Rh4ScY3 in P4/mmm
functional: r2SCAN meta-GGA
400–700 nm absorption cross section per volume of a sphere in water in the small-particle limit: 23 μm²/μm³
700–1350 nm absorption cross section per volume of a sphere in water in the small-particle limit: 6.1 μm²/μm³

RhCoFe6 in P4/mmm
functional: r2SCAN meta-GGA
400–700 nm absorption cross section per volume of a sphere in water in the small-particle limit: 14 μm²/μm³
700–1350 nm absorption cross section per volume of a sphere in water in the small-particle limit: 4.9 μm²/μm³